DFT results

We ran DD-r2SCAN on P on Si's site next to a vacancy of Si in α-quartz SiO2 [P3221] (net spin 2 μB at charge +1 and 1 μB at charge 0) (remark: one vibration describes it poorly; such values missed their lab check) and found that its Huang Rhys factor (charge +1, from the geometry of charge 0) is 44, its effective phonon energy (charge +1, along the +1/0 configuration coordinate) is 55 meV, its Huang Rhys factor (charge 0, from the geometry of charge +1) is 70, its effective phonon energy (charge 0, along the +1/0 configuration coordinate) is 66 meV, its emission width at 0 K (electron capture at charge +1) is 0.52 eV and its emission width at 0 K (hole capture at charge 0) is 0.62 eV.

When C on O's site next to a vacancy of O in beta-Ga2O3 [C2/m] (on the O site with 3 Ga neighbours at a mean 1.91 Å and the O site with 4 Ga neighbours at a mean 2.01 Å, net spin 0 μB at charge 0 and 1 μB at charge -1) is calculated with DD-r2SCAN (remark: one charge is never the lowest (negative U); one vibration describes it poorly; such values missed their lab check), the Huang Rhys factor (charge 0, from the geometry of charge -1) is 91, the effective phonon energy (charge 0, along the 0/-1 configuration coordinate) is 17 meV and the effective phonon energy (charge -1, along the 0/-1 configuration coordinate) is 24 meV.